RuAl in Pm-3m, in shear on (110) along [001], other stresses relaxed | RPBE (remark: the same calculation in r2SCAN missed its lab check; in r2SCAN an instability sets in before the peak) | ideal shear strength (first maximum of the true stress): 16.2 GPa
EI fragmentation GeH3(CF3) + e⁻ → [CF3]⁺ + GeH3 + 2e⁻ (gas phase) | CCSD(T)//ωB97X-D3(BJ) (remark: not checked against measurements) | thermochemical onset at 0 K: 12.34 eV
bixbyite In2O3 in Ia-3, Ti on In's site next to interstitial O, in its lowest form at each charge | HSE06 (remark: not checked against measurements) | transition level ε(+2/+1) measured from the VBM: 0.49 eV | pressure coefficient of the (+2/+1) charge transition level with respect to the valence band edge: -24 meV/GPa | pressure derivative of the (+2/+1) level depth below the conduction-band minimum: 61 meV/GPa
AlP (aluminum phosphide) in No. 216, (111) ESF, with a periodicity of 51 Å | HSE06 on r²SCAN geometries | calculated band gap of the unfaulted crystal: 2.281 eV
a 4-layer stack of H-MoTe2 in AbA CaC AcA CbC stacking, sites lettered from the bottom, anions in capitals | HSE06 on r²SCAN+rVV10 geometries (remark: not checked against measurements) | VB edge position at Γ relative to E_vac on the upper side: -5.186 eV | fraction of the VBM probability density in layer 1 from the bottom: 10 % | fraction of the VBM probability density in layer 2 from the bottom: 40 % | fraction of the VBM probability density in layer 3 from the bottom: 40 % | fraction of the VBM probability density in layer 4 from the bottom: 10 % | CBM energy at 0.60 of the distance from Γ to K, referenced to the top-surface vacuum level: -3.847 eV
gaseous InMe2(SiMe3), name: dimethyl(trimethylsilyl)indium | ωB97M-V//ωB97X-D3(BJ) | energy of the relaxed cation relative to the cation at the neutral geometry: -0.85 eV
gas-phase reaction Y(iPr)3 → Y(iPr)2 + iPr | a collision-limit estimate on PBE0-D3(BJ) (remark: not checked against measurements) | upper limit of log10 k∞ (k∞ in s⁻¹) at 200 °C: -6.6 | upper limit of log10 k∞ (k∞ in s⁻¹) at 300 °C: -2.0 | upper limit of log10 k∞ (k∞ in s⁻¹) at 400 °C: 1.2
amorphous Al2O3 with 7.2 OH per nm², bis(cyclopentadienyl)dihydridomolybdenum adsorbed on a full inhibitor layer of (dimethylamino)trimethylsilane (bound by SiMe3(NMe2) + H* → SiC3H9* + C2H7N; 2.7 per nm²), 1.11 nm² cell | optB88-vdW//r²SCAN+rVV10 (remark: not checked against measurements; one patch of a glass that a learned potential made; the slab has a lower form) | energy change on adsorption of the intact molecule (negative if bound): -0.86 eV
bare NiAl(110), surface Ni atom (bonded to 6 Al and 4 Ni, and to C of the adsorbate; level with the adsorbate-free surface's top heavy atom) beside intact adsorbed MgCp2, coverage 1.08 per nm² | PBEsol ΔSCF on r²SCAN+rVV10 geometries (remark: its lab check passed, but had no case like this; partly dissociated, with a bond stretched by over 18%) | Ni 2p3/2 core-electron binding energy (CEBE) from EF on a scale anchored to one measured line: 852.73 eV | nickel 2p3/2 core-electron binding energy shift (ΔCEBE) from the same level in the substrate: -0.14 eV
H3PO4-mediated Ge–O cleavage of Ge(OH)3-OSi(OH)3 in water (cluster model for the oxide of SiGe), 3 added explicit waters, c(etchant) = 1 mol/L, along the associative path | ωB97M-V/C-PCM//B3LYP-D4 (remark: this method missed its lab check) | free energy of activation ΔG_act (25 °C, max. rise from reactants or any prior minimum): 38.3 kJ/mol | per-bond log10 TST rate (rate in s⁻¹) for 1 M etchant at T = 25 °C: 6.1
Al-terminated θ-CuAl2(110) with 8.0 C atoms per nm², deposited at random and annealed, mean of 2 samples, cut with its top layer 1.35 Å above the next (Al) layer, termination variant 1, 163 Å² surface cell | r2SCAN (remark: not checked against measurements) | share of surface-reflected electrons that conserve k∥: 0.30 | fraction of electrons undergoing interband reflection: 0.47
amorphous InGaZnO4 of low density (5.24 g/cm³), O atom (bonded to 2 In and 1 Zn at 1.99 to 2.05 Å), defect-free, quenched sample 1 | r²SCAN with semicore states (remark: such values missed their lab check; a learned potential made the glass) | nuclear quadrupole coupling constant C_Q of ¹⁷O: 4.96 MHz
HfO2 in the polar orthorhombic Pca2_1 structure doped with Sn at 3.12% of cation sites and containing uncompensated O vacancies at 3.12% of O sites, zero stress, single Hf31SnO62 SQS cell, homogeneous polarization switching with polar and spacer layers interchanged | r²SCAN+rVV10 (remark: not checked against measurements; another path to the same state is lower) | polarization switching barrier: 89.8 meV per formula unit
a-GaZnO (Ga:Zn = 1:1), O atom (bonded to 3 Ga; 2.93 Å from the defect) at an O vacancy holding one H (charge +1; as H on metal; the missing O was bonded to 2 Ga and 2 Zn; nearest metals Ga at 1.8 Å, Zn at 2.0 Å, Ga at 2.5 Å, Zn at 2.7 Å and Zn at 2.9 Å) | HSE06 on r²SCAN geometries (remark: such values missed their lab check; a learned potential made the glass) | nuclear quadrupole coupling constant C_Q of ¹⁷O: 5.50 MHz
reaction Ni(Me-amd)* → Ni(CH3NC(CH3)NCH2)* + H* on Ni(111), Me-amd: N,N'-dimethylacetamidinate | rev-vdW-DF2 | length of the breaking C-H bond in the transition state: 1.50 angstrom | imaginary frequency of the transition state (magnitude, rigid slab): 944 cm^-1 | transition-state net Bader charge of the adsorbate: -0.20 e | ΔZPE‡ (forward): -0.18 eV
atomic Co adsorbed on Co/Si-terminated CoSi(100) precovered with 6.8 SiCl per nm², 1.17 nm² cell | optB88-vdW//rev-vdW-DF2 (remark: the same calculation in rev-vdW-DF2 missed its lab check on clean surfaces; the layer has a lower arrangement that the search missed) | E_f vs. bulk Co: -0.48 eV | change in E_ads with respect to the pristine surface (positive = less strongly bound): -1.56 eV